{"formula": "Li3GaI4", "sg": "I4/mmm", "xc": "DFT (PBEsol)", "mean electronic relative permittivity": 6.175, "long-wavelength refractive index (mean over directions)": 2.485}